Calculated properties

Calculations on the Cl-O complex (off-center substitutional Cl at the Al site, interstitial O) in CuAl2 (copper dialuminide) [I4/mcm] (θ-phase supercell with 96 sites, d(Cl–O) = 4.26 Å, no host neighbors in common, Cl–Al CN = 3, O–Al CN = 4) with r²SCAN yield a change in the relaxation volume on pairing of -0.1 Å³, a largest displacement of a host atom of 0.49 Å, a Bader charge of Cl of -1.06 e, a shortest Cl-Al distance of 2.37 Å, a displacement of Cl off the lattice site of 1.34 Å and a Bader charge of O of -1.83 e.
With r²SCAN, we obtain for the Al_Mo–Cl_Mo defect pair in Mo (molybdenum) [Im-3m] (108-site supercell, pair separation 3.23 Å, lattice-site separation 3.15 Å, 2 common host neighbors) a change in the relaxation volume on pairing of 0.5 Å³, a largest displacement of a host atom of 0.08 Å, a Bader charge of Al of 0.99 e, a shortest Al-Mo distance of 2.72 Å, a displacement of Al off the lattice site of 0.07 Å and a Bader charge of Cl of -0.79 e.